Computed values

Q: What does transition-state theory on optB88-vdW//r2SCAN+rVV10 give for the reaction [C2H6N]* + MoCl5 → Cl* + [C2H6N]MoCl4 at a full inhibitor layer of (dimethylamino)trimethylsilane (bound by SiMe3(NMe2) → SiC3H9* + C2H6N*; 0.7 per nm²) on dried a-SiO2 with strained, exposed Si sites and 1.4 free OH/nm² (A = 1.45 nm², P = 10 Pa) (remark: not checked against measurements; one patch of a glass that a learned potential made; the slab has a lower form; with estimated vibrations)?
A: The Arrhenius activation energy referenced to the adsorbed state at 400 °C is 1.69 eV, the log10(k/s⁻¹) from the adsorbed state at 400 °C is -1.0, the common logarithm of the rate coefficient for the reverse process (per second) at 400 °C is 2.0 and the log10 of the reactive uptake coefficient at 400 °C is -10.2.

Q: What does transition-state theory on r2SCAN+rVV10 give for the reaction [C5H7O2]* + RuO4 → [C5H7O2]O2RuO2* at a full inhibitor layer of acetylacetone (enol) (bound by Hacac + NH2* → C5H7O2* + NH3; 3.4 per nm²), less one molecule per cell, on amorphous Si3N4, surface groups: 4.3 NH2/nm² + 4.3 NH/nm² (A = 1.16 nm², P = 10 Pa) (remark: not checked against measurements; an unconfirmed saddle; its edge-sharing tetrahedra may be unusually reactive; one patch of a glass that a learned potential made; the slab has a lower form; with estimated vibrations)?
A: The Arrhenius activation energy referenced to the adsorbed state at 250 °C is 0.33 eV, the log10 of the forward prefactor in s⁻¹ at 250 °C, with the adsorbed state as the initial state is 11.7, the log10(k/s⁻¹) from the adsorbed state at 250 °C is 8.5, the common logarithm of the rate coefficient for the reverse process (per second) at 250 °C is -1.7 and the log10(forward TOF / s⁻¹) at 250 °C, without the back reaction is 2.3.

Q: What does transition-state theory on r2SCAN+rVV10 give for the reaction HfI4 → HfI3* + I* at a full inhibitor layer of trimethoxy(propyl)silane (bound by Si(nPr)(OMe)3 → SiC6H15O3* + ½ H2; 1.9 per nm²), less one molecule per cell, on pristine Ru(0001) (A = 1.57 nm², P = 10 Pa) (remark: not checked against measurements; an unconfirmed saddle; with estimated vibrations)?
A: The Arrhenius activation energy referenced to the adsorbed state at 250 °C is 0.16 eV, the log10 of the forward prefactor in s⁻¹ at 250 °C, with the adsorbed state as the initial state is 13.1, the log10(k/s⁻¹) from the adsorbed state at 250 °C is 11.6, the common logarithm of the rate coefficient for the reverse process (per second) at 250 °C is 12.3 and the log10(forward TOF / s⁻¹) at 250 °C, without the back reaction is 3.9.

Q: What does transition-state theory on optB88-vdW//r2SCAN+rVV10 give for the reaction O-H* + Hf(NO3)4 → O-Hf(NO3)3* + HNO3 on Mo native oxide, modeled as a-MoO3 with 4.1 OH/nm² (A = 1.46 nm², P = 10 Pa) (remark: r2SCAN+rVV10 missed its lab check on sticking probabilities; one patch of a glass that a learned potential made)?
A: The Arrhenius activation energy referenced to the adsorbed state at 250 °C is 0.45 eV, the log10(k/s⁻¹) from the adsorbed state at 250 °C is 9.8, the common logarithm of the rate coefficient for the reverse process (per second) at 250 °C is 12.9 and the log10 of the reactive uptake coefficient at 250 °C is 0.0.

Task: estimate the transition-state theory on optB88-vdW//r2SCAN+rVV10 result for the reaction EtI → I* + C2H5* (EtI = iodoethane) on pristine Cu(111) (A = 0.88 nm², P = 10 Pa) (remark: r2SCAN+rVV10 missed its lab check on sticking probabilities).
Answer: Arrhenius activation energy referenced to the adsorbed state at 250 °C 0.29 eV, log10(k/s⁻¹) from the adsorbed state at 250 °C 10.9, common logarithm of the rate coefficient for the reverse process (per second) at 250 °C 5.2 and log10(forward TOF / s⁻¹) at 250 °C, without the back reaction 4.2

Task: estimate the transition-state theory on r2SCAN+rVV10 result for the reaction O-[C3H9Si]* + Ru(EtCp)2 → O-Ru(EtCp)* + [C3H9Si]EtCp (Ru(EtCp)2 = bis(ethylcyclopentadienyl)ruthenium) at a full inhibitor layer of (dimethylamino)trimethylsilane (bound by SiMe3(NMe2) + H* → SiC3H9* + C2H7N; 3.4 per nm²) on OH/H-terminated Si(100)-(2×1) (one of each per dimer, all OH on the same side of the dimer row) (A = 1.18 nm², P = 10 Pa) (remark: not checked against measurements; crowded by its periodic images; from a constrained structure, not a true saddle; with estimated vibrations).
Answer: Arrhenius activation energy referenced to the adsorbed state at 250 °C 6.83 eV, log10 of the forward prefactor in s⁻¹ at 250 °C, with the adsorbed state as the initial state 11.1 and log10(k/s⁻¹) from the adsorbed state at 250 °C -54.7

Task: estimate the transition-state theory on r2SCAN+rVV10 result for the reaction hexyne → C6H9* + H* (by C-H scission; hexyne = 3-hexyne) on bare Pt(111) (1.07 nm² cell, gas at 10 Pa) (remark: this method missed its lab check on sticking probabilities; its electronic state is in doubt).
Answer: Arrhenius activation energy referenced to the adsorbed state at 250 °C 0.71 eV, log10 of the forward prefactor in s⁻¹ at 250 °C, with the adsorbed state as the initial state 12.7, log10(k/s⁻¹) from the adsorbed state at 250 °C 5.9, common logarithm of the rate coefficient for the reverse process (per second) at 250 °C 4.8 and log10 of the reactive uptake coefficient at 250 °C 0.0

Task: estimate the transition-state theory on rev-vdW-DF2//r2SCAN+rVV10 result for the reaction O-H* + HfCl4 → O-HfCl3* + HCl at a full inhibitor layer of 3-hexyne (bound by hexyne + H* → C6H11*; 2.5 per nm²), less one molecule per cell, on a-HfO2 with an OH site density of 6.7 sites/nm² (A = 1.19 nm², P = 10 Pa) (remark: not checked against measurements; one patch of a glass that a learned potential made; with estimated vibrations).
Answer: Arrhenius activation energy referenced to the adsorbed state at 250 °C 0.35 eV, log10(k/s⁻¹) from the adsorbed state at 250 °C 9.7, common logarithm of the rate coefficient for the reverse process (per second) at 250 °C 7.4, E_a for desorption of the gaseous product (Arrhenius, 250 °C) 0.40 eV, log10 of the desorption rate constant of the gaseous product in s⁻¹ at 250 °C 10.4 and log10 of the reactive uptake coefficient at 250 °C 0.0